Simulation summary

Within PET-MAD-S 1.6 (machine-learned potential), Sr₃Pd₆Sn₃AsP₂ (Fmm2, no. 42) is found to have a ΔE_f of -0.80 eV per atom.
Within MS-B86bl, SrMg₆Al₂ (P4/mmm, no. 123) is found to have a ΔE_f of -0.07 eV per atom.